Relaxed structures from a DFT study of the aqueous cleavage of the Ti-O bond of Ti(OH)3-OTi(OH)3 (a cluster model of TiO2) by F⁻; 6 further explicit waters

They can include metastable forms and fragments. Learned potentials proposed many of the starting structures.

The reactants' complex (1 F, 18 H, 13 O and 2 Ti atoms, charge -1, singlet), relaxed in B3LYP-D4 in a continuum of water:
34
pbc="F F F"
O -1.404 0.306 3.221
Ti -0.652 -0.656 1.836
O 1.17 -0.482 1.865
O -1.005 -2.42 1.907
O -1.252 0.066 0.287
Ti -1.008 1.583 -0.73
O -1.824 1.379 -2.319
O -1.619 3.034 0.165
O 0.804 1.764 -0.99
F -0.849 -0.59 -3.605
O -1.907 -2.008 -1.654
O -0.518 2.948 2.654
O 1.499 -0.33 -2.586
O 2.037 -1.965 -0.397
O -0.159 -3.657 -0.32
O 1.891 2.107 1.465
H -1.39 0.008 4.145
H 1.551 0.431 1.792
H -0.728 -2.989 1.127
H -1.484 0.621 -2.903
H -1.289 3.11 1.105
H 1.204 1.07 -1.578
H -1.826 -1.341 -0.944
H -1.515 -1.548 -2.442
H -0.866 2.085 2.967
H 0.387 2.738 2.336
H 0.612 -0.458 -3.042
H 2.16 -0.257 -3.29
H 1.81 -1.414 0.383
H 1.862 -1.391 -1.178
H -0.784 -3.162 -0.905
H 0.676 -3.13 -0.378
H 1.631 2.069 0.51
H 2.786 2.478 1.495

The products' complex (1 F, 18 H, 13 O and 2 Ti atoms, charge -1, singlet), relaxed in B3LYP-D4 in a continuum of water:
34
pbc="F F F"
O 0.328 2.956 -1.758
Ti 0.386 1.095 -1.482
O 0.612 0.274 -2.932
O 1.823 0.691 -0.272
O -1.208 0.57 -0.684
Ti 0.483 -2.804 0.953
O 1.399 -1.318 1.388
O 0.795 -3.244 -0.751
O -1.278 -2.444 1.183
F 1.001 -4.178 2.032
O -1.896 0.052 1.911
O -0.217 4.261 0.556
O -2.442 -1.834 -1.353
O -0.229 -2.251 -3
O 1.579 2.532 1.817
O 0.449 0.508 3.321
H 0.419 3.381 -2.623
H -0.073 3.856 -0.337
H 2.707 0.54 -0.643
H 1.585 -0.564 0.745
H 0.423 -2.903 -1.615
H -1.697 -0.228 -1.001
H -1.646 0.38 1.012
H -1.127 0.29 2.482
H -1.563 -1.543 1.53
H -1.141 4.066 0.773
H -1.772 -2.097 -2.02
H -2.102 -2.2 -0.509
H 0.114 -1.314 -3.067
H -0.045 -2.682 -3.847
H 0.923 3.166 1.447
H 1.756 1.912 1.073
H 0.833 -0.23 2.801
H 0.818 1.308 2.874

An intermediate (1 F, 18 H, 13 O and 2 Ti atoms, charge -1, singlet), relaxed in B3LYP-D4 in a continuum of water:
34
pbc="F F F"
O -2.669 -1.214 2.006
Ti -1.584 0.173 1.344
O -1.364 1.555 2.602
O -2.263 0.786 -0.077
O 0.1 -0.559 0.978
Ti 1.359 -1.428 0.097
O 0.491 -1.119 -1.836
O 0.822 -3.2 -0.231
O 2.666 -0.262 -0.583
F 2.484 -1.914 1.484
O -1.952 -3.35 0.247
O -0.448 2.708 -1.009
O 3.165 1.645 1.334
O -2.157 -1.423 -1.784
O 1.3 1.339 -2.495
O 0.779 3.042 1.447
H -3.61 -1.25 1.776
H -1.952 2.326 2.603
H 0.026 2.88 -0.157
H 0.676 -0.223 -2.22
H 0.838 -3.557 -1.132
H 0.654 1.914 -1.993
H -2.156 -2.696 0.95
H 2.435 0.328 -1.328
H -0.5 -1.262 -1.879
H -1.133 2.044 -0.761
H 3.358 1.176 2.16
H 3.028 0.929 0.664
H -2.31 -0.609 -1.248
H -0.971 -3.338 0.167
H -2.201 -2.153 -1.123
H 1.349 1.692 -3.396
H 1.614 2.516 1.449
H 0.126 2.503 1.943

An intermediate (1 F, 18 H, 13 O and 2 Ti atoms, charge -1, singlet), relaxed in B3LYP-D4 in a continuum of water:
34
pbc="F F F"
O -1.147 -2.644 0.281
Ti 0.402 -1.563 0.033
O 0.638 -2.083 -1.761
O 2.069 -2.035 0.697
O 0.122 0.15 -0.257
Ti -1.182 1.556 -0.107
O -2.037 0.706 -1.873
O -0.805 1.503 1.83
O -0.453 2.926 -0.741
F -2.985 1.935 0.284
O 1.358 2.255 -2.7
O -3.21 -1.576 -1.117
O -0.063 -1.049 2.217
O 1.774 2.047 2.374
O 2.523 -0.481 3.004
O -0.021 -0.039 -3.487
H -1.443 -2.718 1.202
H 0.788 -3.008 -2.009
H -3.427 -2.177 -1.845
H -2.528 -0.135 -1.649
H -1.42 1.974 2.411
H 2.354 0.481 2.819
H 2.197 2.06 -2.256
H 0.746 2.533 -1.971
H -1.33 0.43 -2.524
H -2.472 -2.021 -0.62
H -0.43 -0.121 2.181
H 0.784 -0.95 2.705
H 2.42 -1.579 1.491
H 0.812 1.888 2.16
H 2.949 -0.526 3.872
H 2.167 2.347 1.541
H 0.566 0.715 -3.245
H 0.287 -0.8 -2.938

An intermediate (1 F, 18 H, 13 O and 2 Ti atoms, charge -1, singlet), relaxed in B3LYP-D4 in a continuum of water:
34
pbc="F F F"
O 1.529 -1.971 -1.571
Ti 0.983 -1.49 0.163
O 2.584 -1.901 1.036
O -0.522 -2.669 0.18
O 0.688 0.218 -0.114
Ti -0.457 1.755 0.089
O -1.154 1.272 -1.859
O -0.398 1.389 2.026
O 0.527 3.083 -0.19
F -2.225 2.371 0.283
O -2.837 -1.353 0.653
O 3.161 2.705 0.375
O -3.441 -0.089 -1.665
O 2.22 1.745 2.885
O 0.196 -1.132 2.222
O 0.442 -0.265 -3.381
H 1.666 -2.896 -1.826
H 2.682 -1.618 1.958
H 3.449 1.947 -0.155
H -2.024 0.779 -1.847
H -1.076 1.804 2.579
H -0.581 -1.671 2.431
H -2.001 -1.869 0.499
H -3.487 -2.005 0.955
H -0.536 0.726 -2.42
H 2.218 2.856 0.105
H -3.548 -0.755 -2.36
H -3.269 -0.604 -0.832
H 1.275 1.63 2.63
H 2.642 2.058 2.057
H -0.643 -3.209 -0.616
H -0.112 -0.169 2.253
H 1.167 0.242 -3.776
H 0.88 -0.912 -2.769

An intermediate (1 F, 18 H, 13 O and 2 Ti atoms, charge -1, singlet), relaxed in B3LYP-D4 in a continuum of water:
34
pbc="F F F"
O -1.478 -2.651 0.989
Ti 0.085 -1.927 0.252
O 0.271 -2.464 -1.539
O 1.437 -2.385 1.121
O -0.033 -0.003 0.284
Ti -1.569 1.323 0.405
O -2.326 0.199 -1.238
O -0.988 1.818 2.172
O -1.114 2.666 -0.464
F -3.385 1.374 0.87
O 1.054 1.983 -2.108
O -3.628 -2.019 -0.492
O 3.71 -0.917 1.299
O 1.477 2.856 2.342
O 2.316 1.231 0.318
O -0.383 -0.241 -3.039
H -1.505 -3.18 1.8
H 1.05 -2.959 -1.834
H -3.737 -2.684 -1.188
H -2.822 -0.64 -1.031
H -1.135 1.166 2.875
H 2.918 0.533 0.674
H 1.655 1.694 -1.391
H 0.275 2.32 -1.608
H -1.653 -0.004 -1.947
H -2.9 -2.364 0.089
H 2.922 -1.517 1.232
H 4.364 -1.286 0.686
H 1.411 3.796 2.116
H 0.54 2.511 2.307
H 0.858 0.46 0.328
H 2.147 1.871 1.055
H 0.212 0.491 -2.75
H -0.043 -1.05 -2.587

An intermediate (1 F, 18 H, 13 O and 2 Ti atoms, charge -1, singlet), relaxed in B3LYP-D4 in a continuum of water:
34
pbc="F F F"
O 0.054 -2.534 -1.452
Ti 0.187 -1.945 0.386
O 1.27 -3.333 1.112
O -1.347 -2.361 0.939
O -0.242 -0.009 -0.292
Ti -1.501 1.413 0.399
O -2.127 1.243 -2.041
O -0.408 2.876 -0.194
O -1.04 1.304 2.008
F -3.123 2.377 0.434
O 2.47 -1.104 -0.477
O 0.713 -0.727 2.137
O 2.037 3.105 0.838
O -2.905 -0.307 0.441
O 2.96 0.682 1.529
O -2.005 -1.395 -2.77
H 0.865 -2.423 -1.972
H 2.227 -3.282 0.972
H 1.583 -0.268 2.029
H -3.032 1.563 -2.169
H -0.493 3.118 -1.129
H 3.157 -1.783 -0.542
H 2.659 1.601 1.283
H 2.802 -0.463 0.194
H -2.14 0.293 -2.326
H 0.057 0.021 2.203
H 2.593 3.542 0.177
H 1.132 3.033 0.415
H -3.599 -0.213 1.111
H -2.402 -1.148 0.666
H -0.109 0.029 -1.25
H 3.752 0.784 2.077
H -1.249 -1.828 -2.281
H -2.797 -1.856 -2.457

The products' complex (1 F, 18 H, 13 O and 2 Ti atoms, charge -1, singlet), relaxed in B3LYP-D4 in a continuum of water:
34
pbc="F F F"
O -0.219 3.006 -1.812
Ti 0.22 1.191 -1.598
O 1.032 0.571 -2.934
O 1.258 1.027 -0.054
O -1.359 0.146 -1.313
Ti 0.844 -2.576 0.561
O -0.739 -1.676 0.578
O 0.824 -3.323 -1.082
O 2.342 -1.503 0.198
F 0.85 -4.137 1.521
O -2.997 1.564 0.43
O -1.995 -0.029 2.457
O 0.617 0.88 2.603
O 1.59 -2.027 -3.291
O -1.562 3.963 0.347
O 1.256 -1.728 2.599
H -0.024 3.533 -2.601
H -1.6 -0.727 1.888
H 1.77 0.188 0.037
H -0.996 -1.063 -0.167
H 1.095 -2.861 -1.926
H -1.767 -0.311 -2.064
H -2.495 1.053 -0.247
H -2.532 2.432 0.462
H 2.739 -1.614 -0.68
H -2.419 0.581 1.805
H -0.352 0.697 2.633
H 0.802 1.05 1.646
H 1.416 -1.053 -3.164
H 2.549 -2.1 -3.411
H -0.917 4.022 1.067
H -1.032 3.701 -0.448
H 1.073 -0.744 2.654
H 0.727 -2.132 3.305

The products' complex (1 F, 18 H, 13 O and 2 Ti atoms, charge -1, singlet), relaxed in B3LYP-D4 in a continuum of water:
34
pbc="F F F"
O -2.439 0.126 1.688
Ti -1.267 1.438 1.054
O 2.919 0.14 0.606
O 0.482 2.588 0.318
O -1.299 0.888 -0.785
Ti 0.793 -2.307 -1.346
O 0.662 -3.744 -2.169
O 1.201 -0.85 -2.563
O 0.173 -2.537 0.524
F 2.588 -2.259 -0.701
O -2.511 -2.483 0.686
O -0.798 2.244 2.673
O 1.947 1.484 -1.62
O 0.307 -0.044 1.455
O -1.203 -1.582 -1.573
O -2.465 2.83 0.611
H -2.448 -0.062 2.639
H 1.004 2.202 -0.438
H 0.672 -0.782 -3.371
H 1.13 2.826 0.999
H 2.761 0.721 -0.17
H -1.04 1.479 -1.506
H -1.54 -2.656 0.788
H -2.6 -1.564 1.03
H 0.732 -3.102 1.078
H 2.389 1.998 -2.312
H 2.917 -0.759 0.213
H 1.642 0.621 -2.041
H 0.172 -0.988 1.153
H 1.243 0.151 1.2
H -1.835 -2.005 -0.944
H -1.239 -0.603 -1.316
H -2.631 3.469 1.321
H -0.418 3.122 2.816

The reactants' complex (1 F, 18 H, 13 O and 2 Ti atoms, charge -1, singlet), relaxed in B3LYP-D4 in a continuum of water:
34
pbc="F F F"
O -1.336 -0.149 2.52
Ti -0.166 -0.923 1.208
O 1.332 -0.424 1.756
O -2.3 -2.19 0.461
O -0.607 0.251 -0.189
Ti -0.434 1.159 -1.707
O -1.023 -0.119 -2.88
O -1.734 2.458 -2.064
O 1.337 1.274 -2.385
F -1.366 -2.53 -1.931
O 0.355 2.826 -0.29
O -1.261 2.557 1.933
O -0.308 -2.832 2.342
O 2.585 -1.032 -1.605
O 2.631 1.722 0.765
O 0.578 -2.285 -0.294
H -2.277 -0.366 2.434
H -0.123 -2.447 -1
H -2.092 -2.335 -0.505
H -3.044 -1.57 0.475
H -1.669 3.305 -1.598
H 1.891 2.02 -2.113
H -0.237 2.803 0.503
H 1.224 2.507 0.064
H -0.96 3.021 2.728
H -1.276 1.598 2.183
H -1.121 -3.277 2.044
H 0.411 -3.46 2.167
H 3.272 -0.783 -0.969
H 2.179 -0.173 -1.893
H 2.197 0.906 1.134
H 3.184 1.398 0.037
H 1.34 -1.855 -0.77
H -1.181 -1.053 -2.562
